Simulation summary

slab model of the orthorhombic Pca21 ZrO2 (101) surface (free-standing, 8 cation layers), polar axis ∥ c, 1 (O → 2 F)/37 Å² on each face, +/− faces defined by as-cut P
functional: r²SCAN+rVV10
remark: not checked against measurements; the film left that phase as it relaxed, and what it became depends on the search
excess energy normalised to surface area, averaged over both sides, taking the crystal and free HF and H2O at 0 K as zero: 0.525 J/m2
E − E_ref (ref.: bulk monoclinic P21/c with isolated HF and H2O at 0 K): 186.6 meV per cation
substitution energy per O replaced with 2 F, relative to the clean slab, with HF as reactant and H2O as by-product (negative if exothermic): -3.746 eV
vacuum level difference between the polar faces (positive minus negative): 0.00 eV

slab model of the orthorhombic Pca21 HfO2 (111) surface (free-standing, 3 cation layers), polar axis ∥ c, 4 (O → 2 F)/45 Å² on each face, +/− faces defined by as-cut P
functional: r²SCAN+rVV10
remark: not checked against measurements; the film left that phase as it relaxed, and what it became depends on the search
excess energy normalised to surface area, averaged over both sides, taking the crystal and free HF and H2O at 0 K as zero: -0.931 J/m2
E − E_ref (ref.: bulk monoclinic P21/c with isolated HF and H2O at 0 K): -390.5 meV per cation
substitution energy per O replaced with 2 F, relative to the clean slab, with HF as reactant and H2O as by-product (negative if exothermic): -1.830 eV
vacuum level difference between the polar faces (positive minus negative): 0.42 eV

slab model of the orthorhombic Pca21 Hf0.5Zr0.5O2 (111) surface (free-standing, 5 cation layers), polar axis c, Hf and Zr in alternate planes, with 1 × (3 O replaced by 2 N) on each face per 45 Å² cell
functional: r²SCAN+rVV10
remark: not checked against measurements; includes the effect of the field from its faces' net charge
excess energy normalised to surface area, averaged over both sides, taking the crystal and free NH3 and H2O at 0 K as zero: 3.446 J/m2
E − E_ref (ref.: bulk monoclinic P21/c with isolated NH3 and H2O at 0 K): 1015.0 meV per cation
reaction energy per 3 O replaced by 2 N in the bare film, consuming NH3 and releasing H2O (negative if favorable): 5.054 eV

(0001)-cut slab of B4 (wurtzite, P63mc) AlN with 5 cationic layers and vacuum on both sides, bare, faces named by its polarization as cut
functional: LDA on r²SCAN+rVV10 geometries
remark: not checked against measurements; the film left that phase as it relaxed, and what it became depends on the search
surface excess energy per unit area relative to the parent crystal, averaged over both sides: 2.598 J/m2
total energy minus that of bulk wurtzite (B4, P63mc): 540.4 meV per cation
vacuum level difference between the polar faces (positive minus negative): -0.04 eV

freestanding TiO2 thin film with (100) surfaces and 2 cation layers derived from the orthorhombic α-PbO2-type structure (Pbcn), pristine surface, indexed using lattice parameters 4.5, 5.5 and 4.9 Å
functional: PBEsol on r²SCAN+rVV10 geometries
remark: not checked against measurements; the film left that phase as it relaxed, and what it became depends on the search
surface excess energy per unit area relative to the parent crystal, averaged over both sides: 1.198 J/m2
absolute electrostatic potential energy difference between the vacuum regions on either side of the slab: 0.00 eV

free-standing α-Al2O3(10-10) slab (corundum, R-3c) with 4 cation layers, pristine surface, indexed using lattice parameters 4.8, 4.8 and 13.0 Å
functional: PBEsol on r²SCAN+rVV10 geometries
remark: not checked against measurements; the film left that phase as it relaxed, and what it became depends on the search
surface excess energy per unit area relative to the parent crystal, averaged over both sides: 1.706 J/m2
energy relative to the bulk α (corundum, R-3c) phase: 819.4 meV per cation
absolute electrostatic potential energy difference between the vacuum regions on either side of the slab: 0.00 eV